DFT results

Cd$_4$Hg$_2$S$_3$Se$_3$ (No. 25), iodine at the selenium position (I$_{\mathrm{Se}}$) (site 1 of 3), 1 in 6 by r2SCAN meta-GGA -> energy of substitution 1.09 eV